Simulation summary

ZnGeAs<sub>2</sub> [#160], under +1.8% shear between [1-100] and [0001]
functional: GGA-PBE
calculated energy band gap: 0.00 eV
experiment: unstrained ZnGeAs2 (chalcopyrite, I-42d): band gap = 1.15 eV (at Γ)